a-GeO2, one H2O molecule, at one cell's bottleneck, centred 2.72 Å from the nearest atom of the undisturbed glass, closest contact H to O 1.99 Å | PBE0-D3(BJ) on r2SCAN+rVV10 geometries (remark: not checked against measurements; a learned potential made the glass; what the saddle joins is unconfirmed; one of the path's saddles is unconfirmed, so the barrier may be too low; a lower path may be missing) | activation energy for permeation, from the gas phase to the top of the easiest path through the glass: -0.22 eV | bottleneck energy of the easiest diffusion path through the glass, relative to the most stable site: 0.65 eV
a-ZrSiO4, one Kr atom, at one cell's bottleneck, in a ring of 5 Zr, 4 Si and 9 O atoms, centred 1.84 Å from the nearest atom of the undisturbed glass, closest contact Kr to O 2.63 Å | PBE0-D3(BJ) on r2SCAN+rVV10 geometries (remark: not checked against measurements; a learned potential made the glass; bonds of the glass change) | activation energy for permeation, from the gas phase to the top of the easiest path through the glass: 2.18 eV | bottleneck energy of the easiest diffusion path through the glass, relative to the most stable site: 1.64 eV
a-GeS2, one Xe atom, at one cell's bottleneck, centred 1.48 Å from the nearest atom of the undisturbed glass, closest contact Xe to S 3.29 Å | r2SCAN+rVV10 (remark: not checked against measurements; a learned potential made the glass; the barrier is only a lower bound for its path; the top is approximate, as no saddle converged) | activation energy for permeation, from the gas phase to the top of the easiest path through the glass: 1.20 eV | bottleneck energy of the easiest diffusion path through the glass, relative to the most stable site: 1.33 eV | ZPE correction to the activation energy of permeation: 0.01 eV
amorphous La2Si2O7, one Ar atom | r2SCAN on r2SCAN+rVV10 geometries (remark: not checked against measurements; a learned potential made the glass; in some cells one of the path's saddles is unconfirmed, so the barrier may be too low, or what the saddle joins is unconfirmed, or the top is approximate, as no saddle converged) | median permeation activation energy EP (5 cells, maximum along the most favorable pathway through the glass, measured from the free gas): 3.04 eV | activation energy for diffusion, from the most stable site to the top of the easiest path through the glass (median of 5 cells): 2.42 eV
a-Y2Si2O7, one Ne atom | rev-vdW-DF2 on r2SCAN+rVV10 geometries (remark: not checked against measurements; a learned potential made the glass) | median permeation activation energy EP (5 cells, maximum along the most favorable pathway through the glass, measured from the free gas): 2.12 eV | activation energy for diffusion, from the most stable site to the top of the easiest path through the glass (median of 5 cells): 2.01 eV
a-Zr2Al2O7, one H2 molecule, at one cell's bottleneck, in a ring of 3 Al, 2 Zr and 5 O atoms, centred 1.17 Å from the nearest atom of the undisturbed glass, closest contact H to O 1.74 Å | PBE0-D3(BJ) on r2SCAN+rVV10 geometries (remark: not checked against measurements; a learned potential made the glass; bonds of the glass change; for the intact gas, which may also react with the glass; a lower path may be missing) | activation energy for permeation, from the gas phase to the top of the easiest path through the glass: 1.95 eV | bottleneck energy of the easiest diffusion path through the glass, relative to the most stable site: 1.90 eV
a-SiO_x with x = 1.75 (simulation cell: Si40O70), one triplet O2 molecule, at one cell's bottleneck, in a ring of 7 Si and 6 O atoms, centred 2.34 Å from the nearest atom of the undisturbed glass, closest contact O to O 2.63 Å | r2SCAN on r2SCAN+rVV10 geometries (remark: not checked against measurements; the glass is a bond-switching model; the search can miss sites where the gas takes an electron or reacts) | activation energy for permeation, from the gas phase to the top of the easiest path through the glass: 0.45 eV | bottleneck energy of the easiest diffusion path through the glass, relative to the most stable site: 0.54 eV
a-SiO_x with x = 1.5 (simulation cell: Si44O66), one triplet O2 molecule, at one cell's bottleneck, in a ring of 10 Si and 9 O atoms, centred 2.49 Å from the nearest atom of the undisturbed glass, closest contact O to O 2.65 Å | r2SCAN+rVV10 (remark: not checked against measurements; the glass is a bond-switching model; the search can miss sites where the gas takes an electron or reacts) | activation energy for permeation, from the gas phase to the top of the easiest path through the glass: -0.03 eV | bottleneck energy of the easiest diffusion path through the glass, relative to the most stable site: 0.27 eV | ZPE correction to the activation energy of permeation: 0.04 eV
a-SiO2 with OH:Si = 1:6 (Si36O75H6 cell), one NO molecule | rev-vdW-DF2 on r2SCAN+rVV10 geometries (remark: not checked against measurements; the glass is a bond-switching model; the search can miss sites where the gas takes an electron or reacts; in some cells the top is approximate, as no saddle converged, or what the saddle joins is unconfirmed) | median permeation activation energy EP (5 cells, maximum along the most favorable pathway through the glass, measured from the free gas): 0.52 eV | activation energy for diffusion, from the most stable site to the top of the easiest path through the glass (median of 5 cells): 0.80 eV
a-MgAl2O4, one N2 molecule, at one cell's bottleneck, centred 1.59 Å from the nearest atom of the undisturbed glass, closest contact N to Mg 2.17 Å | PBE0-D3(BJ) on r2SCAN+rVV10 geometries (remark: not checked against measurements; a learned potential made the glass; bonds of the glass change; what the saddle joins is unconfirmed; a lower path may be missing; the top is approximate, as no saddle converged) | activation energy for permeation, from the gas phase to the top of the easiest path through the glass: 3.78 eV | bottleneck energy of the easiest diffusion path through the glass, relative to the most stable site: 3.25 eV
a-TiSi2O6, one N2 molecule | r2SCAN+rVV10 (remark: not checked against measurements; a learned potential made the glass) | median permeation activation energy EP (5 cells, maximum along the most favorable pathway through the glass, measured from the free gas): 1.03 eV | median ZPE-corrected permeation barrier over 5 cells, from the free gas to the highest point of the easiest path through the amorphous network: 1.09 eV | activation energy for diffusion, from the most stable site to the top of the easiest path through the glass (median of 5 cells): 1.35 eV | diffusion barrier height ΔE‡ + ΔZPE (highest point of the easiest path through the glass minus the lowest site, median of 5 cells): 1.37 eV
a-As2Se3, one CO2 molecule, at one cell's bottleneck, centred 1.16 Å from the nearest atom of the undisturbed glass, closest contact O to As 2.84 Å | r2SCAN+rVV10 (remark: not checked against measurements; a learned potential made the glass) | activation energy for permeation, from the gas phase to the top of the easiest path through the glass: 0.90 eV | bottleneck energy of the easiest diffusion path through the glass, relative to the most stable site: 0.98 eV | ZPE correction to the activation energy of permeation: 0.02 eV